Ru11Mo in Pmm2, no. 25 by vdW-DF-C09 => density of states N(E) averaged over approximately EF ± 0.4 eV 0.862 states/eV per atom
SnFeGe in Ima2, no. 46, ↑↓↑↓ spin stacking of (001) planes by r2SCAN => density of states N(E) averaged over approximately EF ± 0.4 eV 0.260 states/eV per atom, max. atomic spin moment ms 2.155 Bohr magnetons
Co4B3 in C2/c, +1% uniaxial strain along [001] by PBEsol => density of states N(E) averaged over approximately EF ± 0.4 eV 0.956 states/eV per atom, spin polarization near the Fermi level -21.61 %, max. atomic spin moment ms 0.300 Bohr magnetons
HfTaC2 in C2/m, no. 12, ordered variant in C2/m by PBE => density of states N(E) averaged over approximately EF ± 0.4 eV 0.264 states/eV per atom, ΔE relative to the Cm configuration 3.372 meV atom⁻¹
MnCo in P4/mmm, no. 123 by PBE+rVV10L => density of states N(E) averaged over approximately EF ± 0.4 eV 1.286 states/eV per atom, max. atomic spin moment ms 1.784 Bohr magnetons
TiRu3O8 in Immm, +0.8% biaxial strain in the (001) plane by PBE+D2 => density of states N(E) averaged over approximately EF ± 0.4 eV 0.679 states/eV per atom
WTiMo2Te8 in Pm, no. 6 by LDA => density of states N(E) averaged over approximately EF ± 0.4 eV 0.442 states/eV per atom
Ca3LaSi8 in P-4m2, on the lattice of Ca3LaGe8 by optB88-vdW (remark: doubtful) => density of states N(E) averaged over approximately EF ± 0.4 eV 0.339 states/eV per atom
WMo2ReS8 in Pmm2, no. 25, [010] axis strained uniaxially by -2.4% by GFN1-xTB (tight binding) (remark: doubtful: it relaxed to a cell whose proportions differ from the given one's by over 8%) => density of states N(E) averaged over approximately EF ± 0.4 eV 0.212 states/eV per atom, total energy per atom referenced to zero strain 2.827 meV atom⁻¹, tension-positive uniaxial stress -2.312 GPa
TiTaNbAl9 in Fmm2, +3% shear strain between [001] and [010] by PBE => density of states N(E) averaged over approximately EF ± 0.4 eV 0.274 states/eV per atom, total energy per atom referenced to zero strain 4.482 meV atom⁻¹, shearing stress (τ) 3.016 GPa
MoSeTe in Pm, no. 6 by optB88-vdW => density of states N(E) averaged over approximately EF ± 0.4 eV 0.355 states/eV per atom
HfNbC2 in R-3m, no. 166 by PBE => density of states N(E) averaged over approximately EF ± 0.4 eV 0.312 states/eV per atom
WNb2VO8 in Pm, no. 6 by r2SCAN => density of states N(E) averaged over approximately EF ± 0.4 eV 0.377 states/eV per atom, spin polarization near the Fermi level 30.60 %, max. atomic spin moment ms 1.421 Bohr magnetons
W5Mo2C7 in Cm, no. 8, [001] axis strained uniaxially by +3.6% by PBE => density of states N(E) averaged over approximately EF ± 0.4 eV 0.184 states/eV per atom, total energy per atom referenced to zero strain 25.26 meV atom⁻¹, tension-positive uniaxial stress 20.93 GPa
Fe2PtNi9 in P4/mmm, no. 123, +2% equibiaxial strain in (001) by PBEsol => density of states N(E) averaged over approximately EF ± 0.4 eV 1.043 states/eV per atom, spin polarization near the Fermi level -54.20 %, max. atomic spin moment ms 2.848 Bohr magnetons, total energy per atom referenced to zero strain 6.789 meV atom⁻¹, mean in-plane stress (negative in compression) 4.972 GPa
TaMo5N6 in P-6m2, no. 187 by LAK => density of states N(E) averaged over approximately EF ± 0.4 eV 0.507 states/eV per atom